First-principles data

Ti₂IrGe₂ [P4/mnc, #128], (100) slab, 6.4 Å film / SOGGA (remark: doubtful: it includes the strain energy of another functional's geometry) / surface energy 1.88 J/m²
YPt₃P [I4mm, #107] / PET-OMAD-S (machine-learned potential) / volume 17.1 Å³ per atom
Ru₄FeGa₅ [P4/mmm, #123], (110) slab, 8.4 Å film / LDA / work function 4.83 eV
Nb2GaN [P63/mmc] / PBEsol (remark: without LO-TO splitting) / highest zone-center phonon 570 cm⁻¹
Y₃Ag₃SnSe₈ [R3̄m, #166], Pt_Ag, 1 in 6 / PBEsol / substitution energy 0.73 eV
M'-YTaO₄, Ru_Ta, 1 in 4 / LDA / net spin moment of the cell 3 μB / largest spin moment on one atom 1.800 μB
Sc3Co2Zn3 [P-62m], neutral Zn-on-Sc antisite, 24-atom cell / LDA / density of states within about 0.4 eV of the Fermi level 0.776 states/eV per atom
ZrNbNO3 [P21] / MACE-MPA-0 (machine-learned potential) / shear modulus (Hill average) 82.22 GPa / Young's modulus (Hill average) 213.5 GPa / Poisson's ratio (Hill average) 0.298 / longitudinal speed of sound in a polycrystal 7.043 km/s / transverse speed of sound in a polycrystal 3.777 km/s / elastic Debye temperature 551.3 K
Co4Ni8Cu [C2/m], (100) surface, 7.7 Å film / PBEsol / work function 4.55 eV
K2Ti2O5 [C2/m], P substituting for O (next to 1 Ti), 1 in 20 / PBEsol / substitution energy 5.90 eV
InGaP₂ [R3̄m, #166], (112̄0) slab, 6.0 Å film / HISS+SOC / ionization energy 5.30 eV
BaSrCaRuO₆ [F4̄3m, #216] / OFR2 (remark: not the ground state) / formation energy -2.29 eV per atom
HfWO₄ [P4/nmm, #129], (100) slab, 7.1 Å film / PBEsol (remark: doubtful: the cells may differ in a second way, such as a distortion that only some of them made, so their differences needn't come from the stated change) / work function 3.59 eV
Zr₂GaN [R3m, #160], (112̄0) slab, 4.8 Å film / PBEsol / density of states within about 0.2 eV of the Fermi level 0.648 states/eV per atom
Y₆Si₂AsTe₃ [P1̄, #2], neutral Vac_Te (site 2 of 2), 36-atom cell / r2SCAN / mean outward shift of the defect site's first shell of neighbours -0.011 Å / largest shift of a host atom 0.033 Å
Li₂PbMnCl₆ [R3̄, #148] / PBEsol / elastic constant C33 51.75 GPa / elastic constant C44 14.12 GPa / highest zone-centre vibration of the computed cell 286.1 cm⁻¹ / largest spin moment on one atom 4.407 μB / Poisson's ratio (Hill average) 0.298 / longitudinal speed of sound in a polycrystal 3.672 km/s